We ran r2SCAN+rVV10 on one He atom in As₂Se₃ in non-crystalline form (single-cell bottleneck, center-to-nearest-atom distance 2.32 Å in the pristine glass, closest approach 2.68 Å between He and As) (remark: a learned potential made the glass) and found that its hopping distance for the barrier crossing is 4.7 Å, its maximum host-atom displacement between the endpoints of the migration step is 0.4 Å, its saddle-point energy of that single hop relative to its higher-energy endpoint (lower-precision settings) is 0.10 eV and its migration energy Em for that individual jump from its deeper side, computed with coarser settings is 0.44 eV.

When the reaction H(g) + CH3* → CH4(g) (abstraction by a radical) at a surface C atom on otherwise H-covered diamond(001)-2×1 (H on an adjacent C, 1.01 nm² surface cell) is calculated with ωB97M-V//r2SCAN+rVV10 (remark: not checked against measurements), the E_ads before reaction (negative = bound) is 0.04 eV, the E_rxn (separated products vs. separated reactants) is -0.64 eV, the reaction energy from separated reactants to adsorbed products, before desorption is -0.78 eV and the ΔE_des of the gaseous product is 0.14 eV.